Compound	Symmetry	Functional	Remark	Energy of mixing from Ti3MoCu2 and Ti3TaCu2 in the P4/mmm structure [meV/atom]
Ti6TaMoCu4	I4/mmm	HSE06	doubtful: the cell and its end members may not have kept one structure	50.02